With r²SCAN, we obtain for Pd2AgAu in P4/mmm a nearest-neighbour Pd–Ag distance of 2.83 Å and a nearest-neighbour Pd–Au distance of 2.83 Å.

With r²SCAN, we obtain for LiTlNbF<sub>6</sub> in P-31c a nearest-neighbour Nb–F distance of 1.99 Å, a nearest-neighbour Li–F distance of 2.02 Å and a nearest-neighbour Tl–F distance of 2.80 Å.

With r²SCAN, we obtain for SrNiAl<sub>4</sub>Si<sub>2</sub> in P4/mmm a shortest Si–Si distance of 2.39 Å, a nearest-neighbour Ni–Al distance of 2.46 Å and a nearest-neighbour Sr–Si distance of 3.18 Å.

Calculations on antiperovskite Li<sub>3</sub>HTe with r²SCAN yield a nearest-neighbour Li–H distance of 2.10 Å and a nearest-neighbour Li–Te distance of 2.97 Å.

Calculations on Fr<sub>2</sub>Cd<sub>2</sub>O<sub>3</sub> in C2/m with r²SCAN yield a nearest-neighbour Cd–O distance of 2.14 Å and a nearest-neighbour Fr–O distance of 3.00 Å.

Calculations on FeNi2Rh3 in Cmmm with r²SCAN yield a nearest-neighbour Fe–Rh distance of 2.56 Å, a nearest-neighbour Ni–Rh distance of 2.58 Å and a nearest-neighbour Fe–Ni distance of 2.60 Å.

With r²SCAN, we obtain for Y2Mg2In in Cmmm a shortest Mg–Mg distance of 2.89 Å, a nearest-neighbour Mg–In distance of 3.06 Å and a nearest-neighbour Y–Mg distance of 3.32 Å.

Calculations on Tl2HgF8 in C2/m with r²SCAN yield a nearest-neighbour Hg–F distance of 2.12 Å and a nearest-neighbour Tl–F distance of 2.14 Å.